formula	space group	system	functional	result
SrCa7	Fm-3m	yttrium atom occupying a strontium lattice site, 1 in every 4 substituted	MACE-MPA-0 (machine-learned potential)	ΔE_sub 0.43 eV
MgZnS2	P3m1	(11-20) surface, 3.9 Å film	hybrid DFT (HSE06)	calculated electronic band gap 4.46 eV